r2SCAN run on Ag2MgSnTe4 [I-42m] finished: G = 13 GPa, elastic modulus = 35 GPa
r²SCAN+rVV10 run on tetragonal Al2CuNaTe4 [I-42m] finished: G = 13 GPa, elastic modulus = 36 GPa
r2SCAN run on monoclinic Ba7Ir6O19 [C2/m] finished: G = 48 GPa, elastic modulus = 125 GPa
PBEsol run on monoclinic BiCl6Lu [C2] finished: G = 3 GPa, elastic modulus = 7 GPa
r²SCAN+U run on Na6Cu3Ti2GeO12 [P-1] finished: G = 69 GPa, elastic modulus = 173 GPa
r2SCAN run on ScTa2N3 [R-3m] finished: G = 221 GPa, elastic modulus = 538 GPa
r2SCAN run on Nb6Mo3PtIn2 [P42/mmc] finished: G = 61 GPa, elastic modulus = 166 GPa
r2SCAN run on Na2Sr2N [P-3m1] finished: G = 7 GPa, elastic modulus = 18 GPa
r²SCAN+rVV10 run on Cs3Rh2Cl9 [P63/mmc] finished: G = 10 GPa, elastic modulus = 24 GPa
r²SCAN+U run on monoclinic NbO4Ti [C2/m] finished: G = 105 GPa, elastic modulus = 275 GPa
r2SCAN run on tetragonal GeHgK2Te4 [I-42m] finished: G = 10 GPa, elastic modulus = 25 GPa
r2SCAN run on monoclinic Cu3HfO11Ta3 [C2/c] finished: G = 36 GPa, elastic modulus = 102 GPa
r²SCAN+rVV10 run on hexagonal HgSe2Ta [P-6m2] finished: G = 16 GPa, elastic modulus = 42 GPa
r2SCAN run on Li2Ca6Sc4O11 [Pmmm] finished: G = 73 GPa, elastic modulus = 183 GPa
r2SCAN run on Na6CaBi2Mg2HgO12 [P2] finished: G = 51.4 GPa, elastic modulus = 129 GPa
r²SCAN+U run on paramontroseite O2V [Pnma] finished: G = 73 GPa, elastic modulus = 187 GPa
PBEsol run on hexagonal N3PSc2Ti2 [P6_3/mmc] finished: G = 143 GPa, elastic modulus = 352 GPa
r²SCAN+rVV10 run on In2Se3 [P-3m1] finished: G = 18 GPa, elastic modulus = 46 GPa
r²SCAN+rVV10 run on orthorhombic AgBa3Bi2HgK [Pmm2] finished: G = 17 GPa, elastic modulus = 41 GPa
r2SCAN run on tetragonal SbSc2 [P4/nmm] finished: G = 47 GPa, elastic modulus = 117 GPa
r2SCAN run on orthorhombic MgN3Zr2 [Pnma] finished: G = 168 GPa, elastic modulus = 405 GPa
r2SCAN run on hexagonal CoSiTh [P6_3/mmc] finished: G = 14 GPa, elastic modulus = 41 GPa
r2SCAN run on monoclinic CuLi2S2Se2V [P2] finished: G = 9 GPa, elastic modulus = 22 GPa
r2SCAN run on hexagonal Pd6YZr [P6_3/mmc] finished: G = 71 GPa, elastic modulus = 186 GPa